Simulation summary

When orthorhombic BaCaHgBi2 (Cmc21) is calculated with r2SCAN+rVV10, the Ba 5d projected DOS at the Fermi level (states/eV per Ba atom) is 0.001, the Ca 3d projected DOS at the Fermi level (states/eV per Ca atom) is 0.001, the Hg 5d projected DOS at the Fermi level (states/eV per Hg atom) is 0.00, the Bi 6s projected DOS at the Fermi level (states/eV per Bi atom) is 0.00 and the Bi 6p projected DOS at the Fermi level (states/eV per Bi atom) is 0.005.
When monoclinic CaMg9Ga3 (C2/m) is calculated with DFT (r2SCAN), the Ca 3d projected DOS at the Fermi level (states/eV per Ca atom) is 0.64, the Ga 4s projected DOS at the Fermi level (states/eV per Ga atom) is 0.082 and the Ga 4p projected DOS at the Fermi level (states/eV per Ga atom) is 0.40.
When rhombohedral Y2Pt2Zn15 (R-3m) is calculated with DFT (r2SCAN), the Y 4d projected DOS at the Fermi level (states/eV per Y atom) is 1.12, the Pt 5d projected DOS at the Fermi level (states/eV per Pt atom) is 0.27 and the Zn 3d projected DOS at the Fermi level (states/eV per Zn atom) is 0.010.
We ran DFT (r2SCAN) on monoclinic Ca2RhIrO6 (C2/m) and found that its Ca 3d projected DOS at the Fermi level (states/eV per Ca atom) is 0.012, its Rh 4d projected DOS at the Fermi level (states/eV per Rh atom) is 0.92, its Ir 5d projected DOS at the Fermi level (states/eV per Ir atom) is 0.34 and its O 2p projected DOS at the Fermi level (states/eV per O atom) is 0.16.